First-principles data

Task: estimate the PBEsol result for CoNiSi4 [R-3m, #166] (under uniaxial strain of +1.5% in the [0001] direction).
Answer: lattice constant a 3.756 Å, lattice constant c 18.76 Å, density 4.999 g/cm³, mean distance to the nearest neighbour 2.299 Å, shortest distance from Ni to its first shell of neighbours 2.323 Å and longest distance from Ni to its first shell of neighbours 2.367 Å